DFT results

DFT (r2SCAN) run on cubic InAuPdY (space group #216) finished: DOS near EF (about ±0.2 eV) = 0.492 states/eV per atom, mean magnitude of the group velocity on the Fermi surface = 7.177 10⁵ m/s
revTPSS run on orthorhombic Nb2TiZrSi8 (space group #21) finished: DOS near EF (about ±0.4 eV) = 0.269 states/eV per atom
DFT-LDA run on LiNbO3-type TaLiO3, Ga substituting for Ta (Ga_{Ta}), doped with 25% gallium finished: total spin magnetic moment of the cell = 2 μ_B, highest spin moment of any atom = 0.535 μ_B
SevenNet-0 (machine-learned potential) run on InAl8 (space group I4/mmm) (remark: without LO-TO splitting) finished: ω_max(Γ) = 241 1/cm
DFT (r2SCAN) run on tetragonal Pt4RhCuTi6 (space group #139) finished: theoretical band gap = 0.00 eV
PET-OMat-S (machine-learned potential) run on orthorhombic In6P5As (space group #25), Zn substituting for In (Zn_{In}) (site 4 of 4), 1 of 12 replaced finished: energy of substitution = 0.37 eV
HISS run on Ga2RaBr6, 2D slab finished: valence band maximum below the vacuum level = 7.82 eV
DFT-LDA run on tetragonal BiYBa(100) surface (space group #139), film 7.3 angstroms in thickness finished: DOS near EF (about ±0.2 eV) = 1.042 states/eV per atom
DFT (r2SCAN) run on K2NaIrH6 (space group Fm-3m), (110) surface, 5.7 Å film finished: theoretical band gap = 2.58 eV
DFT (PBEsol) run on La2C2O, (010) surface slab, thickness t ≈ 9 Å (ordered-cell indices) finished: DOS near EF (about ±0.2 eV) = 0.276 states/eV per atom
DFT (PBEsol) run on TiNaS2, (11-20) surface slab, around 10 angstroms thick, outermost sodium swapped out for potassium finished: avg. NN distance rNN = 2.466 Å, geometric thickness (center to center of the outermost atoms) = 9.989 Å, distance from a substituent to the closest unsubstituted atom of the slab = 3.161 Å
DFT (PBEsol) run on trigonal NbTi5C2N4 (space group #156) finished: DOS near EF (about ±0.4 eV) = 0.336 states/eV per atom
hybrid DFT (HSE06) run on monoclinic Zn2Mg2S3Te(010) surface (space group #8), film 4.0 angstroms in thickness finished: theoretical band gap = 4.04 eV
HSE12s run on YFBr2, neutral F monovacancy (V_{F}) in a sheet, 36-atom simulation cell finished: E_vac − E_CBM = 3.31 eV
DFT-LDA run on Zr3Co2Cu3 (space group P-62m), (10-10) surface, 11.3 Å film finished: work function Φ = 3.98 eV
HSE12s run on triclinic BiSb2GaTe6 (space group #1) finished: theoretical direct gap Eg,dir = 0.981 eV
hybrid DFT (HSE06) run on rhombohedral Zn2Hg2MgTe5(11-20) surface (space group #160), film 4.5 angstroms in thickness finished: theoretical band gap = 2.66 eV
DFT-LDA run on tetragonal NiRb2Cl5 (space group #107) finished: total magnetic moment per atom = 0.12 μB/atom
DFT-LDA run on tetragonal Al3CoRh2 (space group #123) finished: DOS near EF (about ±0.4 eV) = 0.332 states/eV per atom, highest spin moment of any atom = 0.000 μ_B
HISS run on Au3Ag3In2 (space group P3m1), (11-20) surface, 7.4 Å film (remark: doubtful: it includes the strain energy of another functional's geometry) finished: E_surf = 0.62 J/m^2
EAM (force field) run on monoclinic Au2Ag7 (space group #12) finished: compression modulus = 112 GPa
DFT (PBEsol) run on Heusler InCu2Er(110) surface, film 6.9 angstroms in thickness finished: theoretical band gap = 0.00 eV
DFT (PBEsol) run on La2Cu4As3 (space group I-4m2) finished: DOS near EF (about ±0.4 eV) = 0.476 states/eV per atom
DSH run on triclinic AsNbO4 (space group #2), Ni substituting for As (Ni_{As}), 1 of 6 replaced finished: total spin magnetic moment of the cell = 3 μ_B, highest spin moment of any atom = 1.828 μ_B
AM05 run on orthorhombic InGaMn (space group #38) finished: DOS near EF (about ±0.4 eV) = 0.628 states/eV per atom, electron spin polarization in an energy window around EF = -7.88 %, highest spin moment of any atom = 1.841 μ_B
DFT (r2SCAN) run on RhCu3 (space group I4/mmm), (100) surface, 3.7 Å film finished: theoretical band gap = 0.00 eV
N12-SX run on tetragonal Cs2TeCl4Br2(100) surface (space group #139), film 11.3 angstroms in thickness finished: theoretical direct gap Eg,dir = 3.371 eV
DFT (PBEsol) run on beta-AuTi3 (space group #223), W substituting for Au (W_{Au}), doped with 12.5% tungsten finished: DOS near EF (about ±0.4 eV) = 1.194 states/eV per atom
r2SCAN+D3(BJ)-ATM run on monoclinic ordered Sr1.25Ca0.75Si (space group #6), neutral Sr monovacancy (V_{Sr}) (site 1 of 5), 24-atom simulation cell finished: total spin magnetic moment of the cell = 1.991 μ_B
BEEF-vdW run on orthorhombic Cu3SrO4 (space group #65), neutral Cu self-interstitial (Cu_{i}), 32-atom simulation cell finished: total spin magnetic moment of the cell = 3.047 μ_B, highest spin moment of any atom = 0.356 μ_B
DFT (r2SCAN) run on trigonal Nb4Ta4CN3 (space group #156), neutral O interstitial defect (O_{i}), 48-atom simulation cell finished: maximum host-atom displacement = 0.103 Å
DFT (r2SCAN) run on TiTaMn (space group I4mm), (100) surface, 10.6 Å film finished: work function Φ = 3.76 eV